First-principles data

Ba2NiPtS6 (P3m1) was studied in WC (remark: doubtful: it includes the strain energy of another functional's geometry), where its heat of formation equals -1.0 eV per atom.

Within r2SCAN-L, GaRe2C (No. 187) is found to have a mean density of states in a window of roughly ±0.2 eV centred on EF of 0.697 states/eV per atom and a ⟨vF⟩ of 4.159 10⁵ m/s.

VNi4Si3 (No. 35) was studied in hybrid DFT (HSE06), where its mean density of states in a window of roughly ±0.2 eV centred on EF equals 0.368 states/eV per atom.

Within PBE+U, Fe6OF11 (No. 38) is found to have a magnetic moment of 0.1 μ_B/atom.

Within PET-OMat-S+D3(BJ) (machine-learned potential), ZnN2O6 (No. 205) (-0.8% uniaxial strain along [110]) is found to have a ΔE vs. the undeformed cell of 0.073 meV/atom and an axial stress under uniaxial loading (tensile positive) of -0.252 GPa.

Within AM05, Mn2CaO5 (No. 59) (+1% uniaxial strain along [001]) is found to have a magnetic moment of 0.0 μ_B/atom.

SnZnMn6 (No. 187) was studied in PET-OMat-S (machine-learned potential) (remark: not the ground state; without LO-TO splitting), where its highest-frequency Γ mode without LO–TO splitting equals 286 cm⁻¹.

Within PET-OMat-S (machine-learned potential), Pt4GeSe5 (No. 166) is found to have a VRH shear modulus G of 29.29 GPa, a Young's modulus (Voigt–Reuss–Hill average) of 80.52 GPa, a second-order elastic constant C11 of 152.1 GPa, a second-order elastic constant C12 of 83.08 GPa, a second-order elastic constant C13 of 95.92 GPa and a second-order elastic constant C33 of 114.3 GPa.

TiNbS2Se2 (No. 160) (at 3 GPa) was studied in r2SCAN+rVV10, where its mean density of states in a window of roughly ±0.2 eV centred on EF equals 0.596 states/eV per atom.

NbTiVS6 (No. 146) was studied in HSE06+D3(BJ), where its maximum site-projected spin moment equals 1.679 μ_B.

Cr2CdGeO6 (No. 146) was studied in hybrid DFT (HSE06) (remark: doubtful), where its orientationally averaged effective hole mass (harmonic average) equals 4.235 m_e.

Al3ScS4F4 (No. 156) (on the lattice of Al3GaS4F4) was studied in r2SCAN+D3(BJ), where its VRH shear modulus G equals 13.41 GPa, its Young's modulus (Voigt–Reuss–Hill average) equals 36.20 GPa, its second-order elastic constant C11 equals 86.57 GPa, its second-order elastic constant C12 equals 42.20 GPa and its second-order elastic constant C13 equals 30.16 GPa.

Al3B3Sb4As2 (P3m1) was studied in hybrid DFT (HSE06) (remark: without LO-TO splitting), where its highest-frequency Γ mode without LO–TO splitting equals 614 cm⁻¹.

Within DFT-PBEsol, PbSiP2 (P3m1) is found to have a heat of formation of 0.1 eV per atom.

HfAl2PbO6 (No. 38) was studied in SevenNet-l3i5 (machine-learned potential), where its B0 equals 140 GPa.

PbZr4SiN2 (No. 10) (on the lattice of Ti4PbSiN2) was studied in DFT (r2SCAN), where its mean density of states in a window of roughly ±0.2 eV centred on EF equals 0.377 states/eV per atom.